DFT results

crystal	space group	theory	remark	result
potassium lithium titanium oxide (KLi₃TiO₄)	P1̄, #2	r2SCAN+rVV10	-	electron self-trapping energy 1.08 eV; depth of the self-trapped electron's level 2.33 eV; depth of the level of an electron self-trapped on Ti 2.33 eV
thallium tungsten oxide (Tl₂WO₆)	C2/c, #15	r2SCAN meta-GGA	no self-trapped carrier was found	electron self-trapping energy 0.00 eV